When Ge2BiSb3Te8 (Pm) is calculated with optB88-vdW, the directional harmonic mean hole mass ⟨1/mh*⟩⁻¹ is 0.296 m₀.
When an ultrathin sheet of RhBr3 (rhodium bromide) (C2/m) (4 layers) is calculated with rVV10, the directional harmonic mean hole mass ⟨1/mh*⟩⁻¹ is 1.531 m₀.
We ran r²SCAN on Sn2HfZrS6 (Pmc21) and found that its directional harmonic mean hole mass ⟨1/mh*⟩⁻¹ is 0.682 m₀ and its energy of mixing ΔE_mix (reference states: SnZrS3 and SnHfS3, both in space group Pnma) is 0.299 meV per atom.
We ran r2SCAN+D3(BJ)-ATM on SrSiO3 (Pna21) (remark: doubtful) and found that its directional harmonic mean hole mass ⟨1/mh*⟩⁻¹ is 6.279 m₀.
When Cs3Rb2AuBiSb (R3m) is calculated with DFT-LDA, the directional harmonic mean hole mass ⟨1/mh*⟩⁻¹ is 0.762 m₀.
We ran r2SCAN+D4 on a sheet of BiInSb2Se6 (Cm) (1 layer) and found that its directional harmonic mean hole mass ⟨1/mh*⟩⁻¹ is 0.829 m₀.
We ran r2SCAN+D3(BJ) on an ultrathin sheet of magnesium tin oxide (Mg3Sn5O8) (Cmm2) (2 layers) and found that its directional harmonic mean hole mass ⟨1/mh*⟩⁻¹ is 1.005 m₀.
We ran GGA-PBEsol on SrCaNCl (R3m) (remark: doubtful) and found that its directional harmonic mean hole mass ⟨1/mh*⟩⁻¹ is 2.459 m₀.